DFT results

ferroelectric orthorhombic HfO₂, yttrium–aluminum complex (Y_{Hf}–Al_{Hf}), charge -1, spin 1/2, about C1 symmetry, nucleus: O with 2 Hf at 2.05 to 2.09 Å and 1 Y at 2.13 Å, 2.93 Å from the atom with the most spin; r2SCAN on HSE06 geometries (remark: this charge is never the stable one; the electron may be partly the host's own); site spin magnetisation (Voronoi-cell integration): 0.023 electrons